Simulation summary

r²SCAN run on Hf0.5Zr0.5O2 with the monoclinic P21/c structure, Mg acceptors on 3.12% of the cation sublattice, O-site vacancies (1.56%) providing charge compensation, in-plane cell vectors of the polar phase's (001) plane scaled by -3% biaxial strain, own orientation of lowest energy, one special quasi-random Zr16Hf15MgO63 cell (remark: not checked against measurements) finished: mean static permittivity (at fixed strain) = 17.4, static permittivity normal to the film (at fixed strain, with its long axis along the film's normal and its twofold axis in the film's plane) = 15.2, mean optical permittivity = 4.68, lowest principal static permittivity (at fixed strain) = 14.8, middle principal static permittivity (at fixed strain) = 18.3, highest principal static permittivity (at fixed strain) = 19.3
ωB97M(2)//PBE0-D3(BJ) run on gas-phase reaction Be(NEt2)2 → BeH(NEt2) + EtN=CHMe (remark: not checked against measurements; the saddle lies below the separated products) finished: activation enthalpy at 298 K (one step) = 160.9 kJ/mol
HSE06 ΔSCF on r²SCAN+rVV10 geometries run on clean AlN(10-10) surface, Si atom (bonded to 3 C and Cl) of intact adsorbed SiMe3Cl, θ = 1.08 nm⁻² (remark: not checked against measurements; at best metastable, as a reacted form is lower) finished: core-level Si 2p3/2 binding-energy shift (relative to Si bonded to 3 C and Cl in gaseous SiMe3Cl) = 0.00 eV
r²SCAN+rVV10//rev-vdW-DF2 run on CN adlayer on the Ru/Si-terminated RuSi(110) surface (CsCl structure), lateral cell area: 0.97 nm² (remark: not checked against measurements; the surface itself rearranges; lies above a mixture of thinner and denser layers in rev-vdW-DF2) finished: mean formation energy per adsorbate (7.2 per nm², against CH4(g), NH3(g) and H2(g)) = 3.20 eV, mean formation energy per adsorbate (9.3 per nm², against CH4(g), NH3(g) and H2(g)) = 3.39 eV, mean formation energy per adsorbate (10.3 per nm², against CH4(g), NH3(g) and H2(g)) = 3.51 eV